| formula | space group | case | method | result |
|---|---|---|---|---|
| orthorhombic MoWSeTe3 | Pmn21 | 2D form, 2-layer | rVV10 | electron effective mass 0.53 m_e |
| triclinic Hf2S2SeTe | P1 | P_S (site 2 of 4), 1 in every 8 substituted | HISS | density of states within about 0.4 eV of the Fermi level 0.169 states/eV per atom |
| BaHg2 | Imma | (110) surface, 10.8 Å film | WC | surface energy 1.10 J/m2 |
| trigonal TaTiN | P3m1 | - | GGA-PBEsol | formation energy -1.26 eV/atom |